Simulation summary

## orthorhombic Bi$_2$O$_3$ [Fdd2]
G0W0 with spin-orbit coupling results
calculated band gap: 3.05 eV
experimental value: Bi2O3 (phase not stated): band gap 2.8 eV (n-type)

## monoclinic PdNbO$_4$ [C2/c]
DFT-r2SCAN results
mass density: 5.75 g/cc
energy of cohesion: 5.48 eV atom⁻¹
DOS at the Fermi level: 0.105 per eV per atom

## rhombohedral Sr$_3$Y$_2$Si$_3$ [R$\bar{3}$m]
DFT-r2SCAN results
mass density: 3.00 g/cc
energy above the lowest-energy combination of other phases: 203 meV atom⁻¹
energy of cohesion: 3.88 eV atom⁻¹
DOS at the Fermi level: 0.52 per eV per atom

## Fe3O3(OH)3·H2O [P21]
r2SCAN+U+rVV10 results
mass density: 4.04 g/cc
energy above the lowest-energy combination of other phases: 25 meV atom⁻¹

## orthorhombic TaOs$_8$C [Cmcm], (100) surface plane
DFT-r2SCAN results
γ$_{surf}$: 2.88 J/m2

## tetragonal Ag$_2$CuPS$_4$ [I$\bar{4}$]
DFT-HSE06 results
calculated band gap: 2.34 eV

## triclinic BiInNbTe$_5$ [P1]
r2SCAN+rVV10 results
atomic volume: 33.1 Å³/atom

## CrMn2Pd [Fm-3m]
DFT-r2SCAN results
atomic volume: 14.8 Å³/atom

## tetragonal CrNb$_2$O$_3$ [P4/mmm]
DFT-r2SCAN results
modulus of rigidity (G): 140 GPa
tensile modulus: 353 GPa

## tetragonal CoSn$_2$ [I4/mcm], double counting: fixed, bands: pbesol, kelvin: 600
PBEsol+DMFT at 600 K with a fixed double counting, paramagnetic results
DMFT bandgap E$_g$ in the PM phase: 0.0 eV
m*/m$_{band}$ (DMFT): 1.38
DMFT-calculated electronic heat capacity coefficient per f.u.: 5.1 mJ/(mol K²)
maximum persistent local magnetic moment along one axis in the paramagnetic state (DMFT): 0.18 Bohr magnetons
largest single-axis instantaneous local moment from dynamical mean-field theory: 1.40 Bohr magnetons

## orthorhombic CuIn$_2$GeO$_6$ [Pmmn]
DFT-r2SCAN results
maximum magnetic moment on an individual atom: 0.66 Bohr magnetons
μ$_{0M}$: 0.00 T
energy advantage of parallel spin alignment over the best alternative arrangement: -10 meV per magnetic atom

## cubic Sc$_6$Ir$_{16}$Si$_7$ [Fm$\bar{3}$m]
DFT-r2SCAN results
atomic volume: 14.9 Å³/atom

## monoclinic SrPb$_3$Fe$_4$O$_4$(BO$_3$)$_4$ [Pm]
r2SCAN+U+rVV10 results
mass density: 6.05 g/cc
energy above the lowest-energy combination of other phases: 17 meV atom⁻¹

## Rb2TlBi2F10 [Pmmm]
DFT-r2SCAN results
remark: with spin-orbit coupling
energy above the lowest-energy combination of other phases: 41 meV atom⁻¹

## monoclinic FeSnSe$_3$ [P2$_1$/m]
r2SCAN+rVV10 results
E$_{form}$: -0.37 eV atom⁻¹

## Cd17Br32 [R-3]
DFT-HSE06 results
calculated band gap: 0.18 eV

## orthorhombic Lu$_2$NiO$_5$ [Immm]
r2SCAN+U results
atomic volume: 13.5 Å³/atom

## monoclinic NH$_4$CrCl$_3$ [Cc]
HSE06+D3 results
maximum magnetic moment on an individual atom: 3.43 Bohr magnetons
μ$_{0M}$: 0.00 T
energy advantage of parallel spin alignment over the best alternative arrangement: -16 meV per magnetic atom

## tetragonal ScV$_4$Pt$_5$ [P4/m]
DFT-PBEsol results
E$_{form}$: -0.65 eV atom⁻¹

## monoclinic Ba$_3$NF$_3$ [P2$_1$/m], (20$\bar{1}$) surface plane
DFT-r2SCAN results
γ$_{surf}$: 0.27 J/m2

## Mg2WO5 [P-1], no spin
r2SCAN+U results
E$_{form}$: -2.71 eV atom⁻¹

## AuAsO3 [Pnna]
DFT-HSE06 results
calculated E$_g$ (direct): 1.70 eV
calculated energy gap including spin-orbit interaction: 1.58 eV

## hexagonal FeGaMoO$_6$ [P$\bar{6}$m2]
r2SCAN+U results
maximum magnetic moment on an individual atom: 3.85 Bohr magnetons
μ$_{0M}$: 0.00 T
energy advantage of parallel spin alignment over the best alternative arrangement: -211 meV per magnetic atom

## orthorhombic MgZnBeS$_3$ [Pna2$_1$]
r2SCAN+rVV10 results
total magnetic moment per atom: 0.00 Bohr magnetons per atom

## rhombohedral ScTi$_4$Mn$_2$ [R$\bar{3}$m], (10$\bar{1}$4) surface plane
DFT-r2SCAN results
γ$_{surf}$: 1.52 J/m2

## tetragonal CdGeN$_2$ [P4$_1$2$_1$2]
r2SCAN+rVV10 results
atomic volume: 13.4 Å³/atom

## Mo3Ag2Si5 [Cccm]
DFT-r2SCAN results
atomic volume: 16.6 Å³/atom

## rhombohedral Fe$_8$Si [R$\bar{3}$]
DFT-r2SCAN results
maximum magnetic moment on an individual atom: 2.74 Bohr magnetons
μ$_{0M}$: 2.27 T
abs((N_↑ − N_↓)/(N_↑ + N_↓)) at E$_F$: 30 %
energy advantage of parallel spin alignment over the best alternative arrangement: 231 meV per magnetic atom

## orthorhombic Ti$_6$Ge$_5$ [Ibam]
PBEsol+DMFT at 600 K with a fixed double counting, paramagnetic results
DMFT bandgap E$_g$ in the PM phase: 0.0 eV
m*/m$_{band}$ (DMFT): 1.22
DMFT-calculated electronic heat capacity coefficient per f.u.: 31.9 mJ/(mol K²)
largest single-axis instantaneous local moment from dynamical mean-field theory: 1.64 Bohr magnetons
maximum persistent local magnetic moment along one axis in the paramagnetic state (DMFT): 0.19 Bohr magnetons

## triclinic Re(NH$_3$)$_2$O(OH)$_2$ [P1]
r2SCAN+rVV10 results
remark: the magnetic order is undecided
total magnetic moment per atom: 0.00 Bohr magnetons per atom

## triclinic HfMo$_3$O$_6$ [P$\bar{1}$], no spin
DFT-r2SCAN results
mass density: 7.05 g/cc
energy of cohesion: 6.29 eV atom⁻¹

## CoTiMoS6 [Pm]
r2SCAN+rVV10 results
maximum magnetic moment on an individual atom: 1.11 Bohr magnetons
abs((N_↑ − N_↓)/(N_↑ + N_↓)) at E$_F$: 53 %